Calculated properties

According to HSE06 (relaxed in HSE06), N on O's site in amorphous In-Ga oxide (In:Ga = 1:5) (at an O site originally bonded to Ga at 1.82 Å, Ga at 1.85 Å, In at 2.13 Å) (remark: a learned potential made the glass; not checked against measurements, and a related check on crystals missed; the RPA puts such levels lower in energy; one site in one model) has a (+/−) level's depth below the conduction band minimum of 1.34 eV.
According to transition-state theory on rev-vdW-DF2//r2SCAN+rVV10, methoxo(methyl)bis(methylcyclopentadienyl)hafnium adsorbed on a full inhibitor layer of (dimethylamino)trimethylsilane (bound by SiMe3(NMe2) + H* → SiC3H9* + C2H7N; 2.5 per nm²) on amorphous HfO<sub>2</sub> film surface with an areal OH density of 6.7/nm² (1.19 nm² surface unit cell, gas-phase pressure of 10 Pa) (remark: not checked against measurements; one patch of a glass that a learned potential made; with estimated vibrations) has a common logarithm of the fraction of sites occupied by the intact molecule at equilibrium at 250 °C, disregarding reactions of -9.3.
According to r2SCAN+rVV10, MoO2Cl2 adsorbed on a full inhibitor layer of butylamine (bound by BuNH2 + OH* → C4H10N* + H2O; 3.6 per nm²) on amorphous Al<sub>2</sub>O<sub>3</sub> film surface with an areal OH density of 7.2/nm² (cell footprint 1.11 nm²) (remark: not checked against measurements; one patch of a glass that a learned potential made; the slab has a lower form) has a molecular ΔE<sub>ads</sub> (negative for binding) of -0.97 eV.
At the HSE06 + transition-state theory with a kT/h prefactor level, an N(Si)2 dangling-bond defect near the interfaces of Si<sub>3</sub>N<sub>4</sub> with the polar faces of GaN (3.3 Å into the amorphous Si3N4 from interface 2, the N face, (000-1), of GaN against Si3N4, total charge 0, reaction: N-H → bare N + H on a nearby anion) (remark: one path at one site in one model; not checked against measurements) shows a log10(k<sub>reverse</sub> [s⁻¹]) at 125 °C, incl. ZPE of 8.9 and a log10(k<sub>reverse</sub> [s⁻¹]) at 400 °C, incl. ZPE of 10.8.
According to RPBE + defect scattering theory, substitutional Al on the Zr site in zirconium silicide ZrSi<sub>2</sub> (No. 63) (remark: not checked against measurements) has a Δρ<sub>0</sub>,avg/c in the dilute limit of 45.4 μΩ cm per at.%.
According to ωB97M(2)//PBE0-D3(BJ), the gas-phase reaction Zr(nBu)Cl3 → ZrCl3 + nBu (remark: not checked against measurements) has a BDE_298 of 284.1 kJ/mol.
At the r2SCAN ΔSCF on r2SCAN+rVV10 geometries level, a surface Ru atom (bonded to O and 9 Ru, and to F of the adsorbate; 1.1 Å below the adsorbate-free surface's top heavy atom) beside intact adsorbed MoF6 on (2×2)-O/Ru(0001) (0.25 ML, hcp hollow) (at a coverage of 0.99/nm²) (remark: its lab check passed, but had no case like this; partly dissociated, with a bond stretched by over 18%) shows a Ru 3d5/2 core-level binding energy relative to E<sub>F</sub> (calibrated against one experimental peak) of 280.25 eV, a Ru 3d5/2 core-level shift with respect to the substrate line of 0.26 eV, an initial-state contribution to the Ru 3d5/2 core-level shift relative to the substrate peak of 0.31 eV and a Ru 3d5/2 core-level shift from the substrate line (final-state part only) of -0.05 eV.
According to LAK on r2SCAN geometries, an O atom (neighbours Ga at 1.84 Å (which has 4 O), Ga at 1.89 Å (4 O), In at 2.25 Å (4 O), Zn at 2.44 Å (4 O); 2.61 Å from the defect) at an O vacancy holding two H (charge 0; as two H on metals; the missing O was bonded to 2 In and 1 Zn; nearest metals In at 2.1 Å, In at 2.5 Å, Zn at 2.5 Å, Zn at 2.6 Å and Zn at 3.7 Å) in amorphous InGaZnO<sub>4</sub> with a low mass density of 4.75 g cm⁻³ (remark: such values missed their lab check; a learned potential made the glass) has a nuclear quadrupole coupling constant C_Q of ¹⁷O of 3.93 MHz and an electric field gradient asymmetry parameter of 0.83.
According to r2SCAN on HSE06 geometries, Sn on Si's site next to a vacancy of O in α-quartz SiO2 (P3221) (charge -1, spin 1/2, about C1 symmetry, nucleus: O with 1 Si at 1.57 Å and 1 Sn at 2.04 Å, 2.04 Å from the atom with the most spin) has a ¹⁷O C<sub>Q</sub> of -3.90 MHz and an atomic spin population (Voronoi partitioning) of 0.100 electrons.
According to DFT (LDA), t-phase ZrO<sub>2</sub> (P42/nmc) with 12.5 cation % La filled layer by layer into adjacent cation planes stacked along [010] of the polar phase and compensating vacancies at 3.12% of the O positions (Zr<sub>28</sub>La<sub>4</sub>O<sub>62</sub> supercell, cell shape and volume relaxed to zero stress) (remark: the same calculation in r2SCAN+rVV10 missed its lab check; the tetragonal cell is distorted, and is tetragonal only on average) has a total energy difference with respect to the polar Pca2_1 polymorph of -45.1 meV per formula unit.
At the ωB97M-V/C-PCM//B3LYP-D4 level, the aqueous cleavage of the Si-F bond of Si(OSiH3)2(OH)-F (a cluster model of fluorinated SiO2) by OH⁻ (plus 3 explicit H2O, etchant conc. 1 M, proceeding associatively) (remark: this method missed its lab check) shows a maximum Gibbs energy rise from the reactants or any minimum to a later transition state at 25 °C of 51.8 kJ/mol and a log10 of the pseudo-first-order Eyring rate constant per bond in s⁻¹ at 25 °C and 1 mol/L etchant of 3.7.
According to r2SCAN+rVV10, the reaction 1/2 H2(g) → H(surface) on initially bare CoSi2(111), ending in a Si-Co-Si trilayer, after adsorbing 3.6 H per nm² (simulation cell with a 1.10 nm² cross-section parallel to the surface) (remark: not checked against measurements) has a mean energy change of the reaction on going from zero to this coverage of -0.65 eV and a mean ΔE<sub>rxn</sub> from 0.9 nm⁻² up to this coverage of -0.67 eV.